Q: What does HSE06 on r2SCAN geometries give for GaN (P63mc) with Sb on 6.25% of the N sites (2.7×10²¹ cm⁻³) (periodic array of neutral dopants, at the undoped r2SCAN lattice, no spin-orbit coupling) (remark: not checked against measurements; the valence band edge is ill-defined)?
A: The calculated mean energy of the third-lowest impurity band in the gap (above the valence band edge) is 1.66 eV, the calculated bottom of the third-lowest impurity band in the gap (above the valence band edge) is 0.83 eV, the calculated top of the third-lowest impurity band in the gap (above the valence band edge) is 2.31 eV, the filling of the third-lowest impurity band in the gap is 100 %, the share on Sb of the third-lowest impurity band in the gap is 43 % and the share on Sb's neighbors of the third-lowest impurity band in the gap is 22 %.

Task: estimate the DFT-r2SCAN result for 4H-SiC (P63mc) with Pb on 6.25% of the C sites (3.0×10²¹ cm⁻³) (periodic array of neutral dopants, site beside 4 Si (hexagonal), at the undoped r2SCAN lattice, site symmetry 3m, no spin-orbit coupling) (remark: not checked against measurements; the structure may be peculiar to so small a cell; another form is close in energy, and other methods may prefer it; the doped cell is a semimetal).
Answer: calculated mean energy of the third-lowest impurity band in the gap (above the valence band edge) 2.74 eV, calculated bottom of the third-lowest impurity band in the gap (above the valence band edge) 2.37 eV, calculated top of the third-lowest impurity band in the gap (above the valence band edge) 3.29 eV, filling of the third-lowest impurity band in the gap 19 %, share on Pb of the third-lowest impurity band in the gap 32 % and share on Pb's neighbors of the third-lowest impurity band in the gap 23 %